Computed values

[DFT (r2SCAN)] Ni3IrGe2 (Pmc2_1), aluminum dopant on a germanium site (AlGe) (next to 4 Ir and 5 Ni), 1 in 8: ΔE_sub = -0.89 eV
[hybrid DFT (HSE06)] ordered Ba1.5Sr0.5MgS2Br2 (Amm2): formation energy referenced to the I4/mmm phases of Ba2MgS2Br2 and Sr2MgS2Br2 = 1.208 meV atom⁻¹
[DFT (LDA)] TaMo3Se7Te (P3m1), neutral Se-on-Mo antisite (site 2 of 3), 36-atom cell, from the pure elements (remark: doubtful: it includes the strain energy of another functional's geometry): energy of formation = 4.33 eV
[PET-OMat-S (machine-learned potential)] NiNbSi (Pnma), (001) surface plane, 7.0 Å film: surface formation energy = 2.53 J/m^2
[DFT (r2SCAN)] Ni3CoFe2 (Cmmm), (010) surface plane, 15.7 Å film: surface formation energy = 2.56 J/m^2
[DFT (r2SCAN)] Ni3Sr (R-3m): ρ = 7.101 g/cm3, mean nearest-neighbor separation = 2.558 Å, lattice parameter a = 5.110 Å, length of lattice vector c = 24.54 Å, average distance d_avg from Sr to the 16 nearest atoms = 3.102 Å
[optPBE-vdW] V5S4 (I4/m), ruthenium dopant on a vanadium site (Ru_V) (7-fold site), 10% Ru: electronic density of states near the Fermi level (within about 0.4 eV) = 0.684 states/eV per atom
[HISS] Fr4RbBr5 (Immm), (001) surface, 12.8 Å film: E_vac − E_CBM = 1.60 eV
[hybrid DFT (HSE06)] InKAs (P-1): average volume per atom = 31.4 A^3/atom
[DFT (r2SCAN)] ordered In0.5Ga0.5MnO3 (R3), chlorine dopant on an oxygen site (ClO) (3-fold site), 1 in 24: ΔE_sub = 2.96 eV
[hybrid DFT (HSE06)] HfRh2Al5 (I4/mmm), (100) surface, 4.1 Å film: work function = 4.34 eV
[DFT (r2SCAN)] PdCsTe (C2/m): ΔH_f = -0.83 eV/atom